Calculated properties

formula  space group  case  theory  remark  result
O2CH⁺(g) dissociating from its rearranged geometry to CO2(g) and H⁺(g)  -  parent molecule: the neutral radical of the formato ligand  ωB97M-V//ωB97X-D3(BJ)  not checked against measurements  dissociation energy at 0 K 5.46 eV
low-density non-crystalline InGaZnO4 (mass density 5.53 g/cm³)  -  O atom (of a hydroxyl; neighbours Zn at 2.12 Å (which has 4 O), In at 2.17 Å (5 O), In at 2.21 Å (6 O); H at 0.986 Å; 0.99 Å from the defect) at interstitial H (charge +1; as a hydroxyl; nearest metals In at 2.5 Å, Zn at 2.6 Å, In at 2.6 Å, Zn at 2.7 Å and Ga at 2.9 Å)  LAK ΔSCF on r2SCAN geometries  a learned potential made the glass; includes a lasting rearrangement of the glass; without the cell's charged background, about 0.2 eV higher per unit of positive charge  core-level O 1s binding-energy shift (relative to its element's mean in the defect-free film) 1.55 eV
Si–Sn bond cleavage in Si(OH)3-SnH3 (a cluster model of SiGeSn) by HF in aqueous solution  -  extra explicit waters: 3, etchant: 1 M, mechanism: associative  r2SCAN-D4/SMD//B3LYP-D4  this method missed its lab check  Gibbs energy of the reactant complex relative to the separated reactants (25 °C) 13.7 kJ/mol; Gibbs energy of the first transition state relative to the separated reactants (Si-F forms and H transfer, 25 °C) 49.2 kJ/mol; Gibbs energy of the first intermediate relative to the separated reactants (adduct, 25 °C) 28.1 kJ/mol; Gibbs energy of the second transition state relative to the separated reactants (Si-Sn breaks, 25 °C) 29.8 kJ/mol; Gibbs energy of the second intermediate relative to the separated reactants (with the bond broken and a new group on the center, 25 °C) -8.6 kJ/mol; Gibbs energy of the third transition state relative to the separated reactants (H transfer, 25 °C) -6.5 kJ/mol
C2* decomposition to 2 C* over Al3Ta(110) with Al termination  -  -  r2SCAN+rVV10//rev-vdW-DF2  not checked against measurements  reaction energy (each species adsorbed separately) 1.24 eV
wurtzite AlN  P63mc  P on Al's site, charge +1, spin 1/2, about Cs symmetry, nucleus: N with 1 P at 1.75 Å and 3 Al at 1.93 to 1.98 Å, 1.75 Å from the atom with the most spin, mean of 2 alike  r2SCAN on HSE06 geometries  this charge is never the stable one  quadrupole coupling eQVzz/h of ¹⁴N 2.25 MHz; net spin on the atom (in its Voronoi cell) 0.111 electrons
loss of one H atom from adsorbed C2H6 to the Al/Sc-terminated Al3Sc(111) surface, leaving C2H5* and H*  -  -  RPBE//rev-vdW-DF2  the reactant is unbound in this method, so this means little  activation barrier from the adsorbed reactant 1.62 eV
Co on W's site beside an adatom of H in free-standing monolayer 2H-WS2  -  -  HSE06  such values missed their lab check  transition level above valence band (-1/-2) 2.51 eV; transition level below conduction band (-1/-2) -0.15 eV; transition level relative to the vacuum level (-1/-2) -3.60 eV
gas-phase CH3OH activation by MoCl4 through oxidative addition to yield MoH(CH3O)Cl4  -  -  transition-state theory with Eckart tunneling on ωB97M-V//ωB97X-D3(BJ)  this method missed its lab check on rates; needs a change of spin, so may be far slower; may be far slower at low pressure; a path in another spin may be far faster  log10 of the reaction probability per collision (100 °C, singlet path, high-pressure limit) -35.3; log10 of the reaction probability per collision (200 °C, singlet path, high-pressure limit) -29.0; log10 of the reaction probability per collision (300 °C, singlet path, high-pressure limit) -24.8; log10 of the reaction probability per collision (400 °C, singlet path, high-pressure limit) -21.8